Formula, Symmetry, Case, Method, Remark, Result
Ca3UO6 (tricalcium uranate), R-3, -, Boltzmann equation in r2SCAN, -, "share of the lattice thermal conductivity that is tunnelling between modes at 300 K by the Boltzmann equation in r2SCAN 6.80 %; ratio of the best direction's lattice thermal conductivity to the worst's at 300 K by the Boltzmann equation in r2SCAN 1.05; lattice thermal conductivity in its worst direction at 300 K by the Boltzmann equation in r2SCAN 6.03 W/(m K); mean width of the phonons, as a share of their frequency, in r2SCAN at 300 K 1.6 %; mean lattice thermal conductivity at 300 K by the Boltzmann equation in r2SCAN 6.22 W/(m K)"
HoAlO3, Pnma, -, HSE06, 4f levels left out, theoretical least direct gap 7.65 eV
HfNiAu, I4mm, -, G₀W₀@r2SCAN, -, lifetime of electrons at 2 eV by G0W0 11.6 fs; inelastic mean free path of electrons at 2 eV by G0W0 3.8 nm; inelastic mean free path of electrons at 5 eV by G0W0 0.7 nm; lifetime of holes at 2 eV by G0W0 5.3 fs; inelastic mean free path of holes at 2 eV by G0W0 0.7 nm
Fe2O(PO4), C2/c, "gap: HSE06, wavelength: 589, thickness: 200", r2SCAN+U with independent particles and HSE06's gap, -, spread of the onset of absorption between polarisations 1.72 eV; absorption coefficient at 589 nm 1.92 per μm; limiting solar efficiency of a film 200 nm thick 18.9 %; electronic permittivity by independent particles 6.19
InTa3N4, Pm-3m, -, PBEsol, -, energy of formation -0.5 eV per atom
Cr4SiSe8, F-43m, -, r²SCAN, -, largest atomic moment 2.90 μB; magnetisation 0.00 T; lead of parallel spins over the best other order -7 meV per magnetic atom
RbCuBr2, Cmcm, -, r2SCAN+rVV10, -, bulk modulus 25 GPa
HoNiCu4(11-21), P-6m2, spin polarization neglected, r²SCAN, -, surface energy 1.6 J/m²
YBiO4, P2/c, -, r2SCANh, -, volume 13 Å³ per atom
NdCoSi3, I4mm, -, r²SCAN, -, energy of formation -0.6 eV per atom
Ba5Al9, R-3m, -, r²SCAN, -, energy of formation -0.3 eV per atom
SmAg2Zn3(20-21), P6/mmm, -, r²SCAN, -, work function 3.8 eV
ZrMnIr(011), Imma, -, r²SCAN, -, surface energy 2.3 J/m²
ordered Mg0.5Cd0.5Se, P-4m2, -, "r2SCAN+rVV10 for the defects, against the other code's G0W0 band edges", -, p-type doping limit above G0W0's valence-band top 0.90 eV; n-type doping limit below G0W0's conduction-band bottom -0.63 eV
rock-salt NaCl, -, -, "a photodiode's simulation (drift-diffusion, with HSE06's gap and AMSET on r2SCAN's bands)", "for evenly absorbed light, since the calculation absorbs none", saturation current density 107.0 A/cm²
β-strontium orthosilicate, P21/c, -, HSE06, -, theoretical band gap 6.3 eV
KAgSn3, I4mm, (100) surface, r²SCAN, -, surface energy 0.4 J/m²
LaRhTeO6, P-31c, temperature: 300, Boltzmann equation in the hybrid HSE06, -, "mean lattice thermal conductivity at 300 K by the Boltzmann equation in HSE06 9.21 W/(m K); lattice thermal conductivity in its worst direction at 300 K by the Boltzmann equation in HSE06 6.78 W/(m K); ratio of the best direction's lattice thermal conductivity to the worst's at 300 K by the Boltzmann equation in HSE06 1.54; mean width of the phonons, as a share of their frequency, at 300 K by the Boltzmann equation in HSE06 0.79 %; share of the lattice thermal conductivity that is tunnelling between modes at 300 K by the Boltzmann equation in HSE06 3.36 %"
Li2AgGa2, R-3m, -, r²SCAN, -, net moment 0.0 μB per atom
Ba4SI3, P2/c, "wavelength: 1550, thickness: 10", "PBEsol, for the best-conducting or the mean polarisation", -, energy of the lowest plasmon for the best-conducting or the mean polarisation 2.21 eV
In2AsTe, P4/mmm, -, r²SCAN, -, energy of formation -0.2 eV per atom
MgCd2Te3, Cc, (101) surface, r2SCAN+rVV10, -, surface energy 0.4 J/m²
Li2Cu3Ge, R-3m, -, r²SCAN, -, shear modulus 41 GPa; Young's modulus 105 GPa
Ni3Si (trinickel silicide), Pm-3n, -, r²SCAN, -, net moment 0.0 μB per atom
AgIn3Sb2Te2, P-4m2, -, Boltzmann equation in r2SCAN+rVV10, -, "share of the lattice thermal conductivity that is tunnelling between modes at 300 K by the Boltzmann equation in r2SCAN 2.98 %; mean width of the phonons, as a share of their frequency, in r2SCAN with dispersion forces at 300 K 2.7 %"
ordered ZnSe0.75S0.25, I-42m, "temperature: 600, bands: hse06, carriers: holes, doping: 19", strained cells' stresses (r2SCAN+rVV10), -, "longitudinal modulus, as AMSET was given it 112 GPa"
DyAuTl2, I4/mmm, -, r2SCAN with the coupling to phonons, -, Sommerfeld coefficient γ in r2SCAN 7.00 mJ/(mol K²)
Ba4Sn9Bi3, P63/mmc, -, r2SCAN+rVV10, -, width of the hyperbolic range of photon energy 0.00 eV; chroma C* 2; lightness L* 82; redness a* 0.00; yellowness b* 2; least plasma energy over polarisations 2.62 eV
Pt2B, P63/mmc, -, rev-vdW-DF2, -, volume 13 Å³ per atom
ScAlCO, R-3m, "temperature: 600, bands: hse06, carriers: electrons, doping: 19", phonons at Γ and the response to a field (r2SCAN), -, "static permittivity, as AMSET was given it 21.8; polar phonon's effective energy 75 meV"
Dy6IrO12, R-3, -, "r2SCAN with the gap of HSE06, with independent particles", -, film's extinction coefficient k at 248 nm 0.07; film's refractive index n at 248 nm 2.09
CdAlBiTe, R3m, -, HSE06, -, lattice thermal conductivity along a at 300 K by the Boltzmann equation in HSE06 7.61 W/(m K); lattice thermal conductivity along b at 300 K by the Boltzmann equation in HSE06 7.61 W/(m K); lattice thermal conductivity along c at 300 K by the Boltzmann equation in HSE06 6.63 W/(m K); free path beyond which half of the heat is carried at 300 K by the Boltzmann equation in HSE06 104.1 nm; mean lattice thermal conductivity with one isotope of each element at 300 K by the Boltzmann equation in HSE06 7.37 W/(m K); share of the heat-carrying phonons' scattering that is by four-phonon collisions at 300 K by the Boltzmann equation in HSE06 21.0 %